Cr2 O3 (space group Immm), (010)-oriented surface, 3.9 Å thin film by SOGGA (remark: not the ground state) → valence band maximum below the vacuum level 3.89 eV
Au2 In6 Sn1 (space group P3̄m1), (101̄0)-oriented surface, 8.0 Å thin film by HSE → calculated bandgap energy 0.00 eV
YbTaO4 (space group P2/c), (010) surface, 10.7 Å film by r²SCAN (remark: 4f levels left out) → valence band maximum below the vacuum level 8.05 eV
Ge1 N4 Sn1 Zn2 (space group Pc) by r²SCAN → electron band mass 0.14 m₀
Ac1 O6 Sc1 Te1 (space group P312), (112̄0)-oriented surface, 10.7 Å thin film by r²SCAN → specific surface energy 1.30 J/m^2
double perovskite Cs₂AgAuCl₆ (space group I4/mmm) by GGA-PBEsol → incompressibility 19 GPa
Al9 Ru2 Y3 (space group Immm), neutral Y vacancy (17-fold site), 42-atom host supercell by r²SCAN → average outward displacement of the defect's nearest neighbors -0.019 angstrom, maximum atomic displacement in the host lattice 0.060 angstrom
In3 Sc1 Ti3 (space group P6₃/m), (0001)-oriented surface, 11.7 Å thin film by r²SCAN → WF 4.11 eV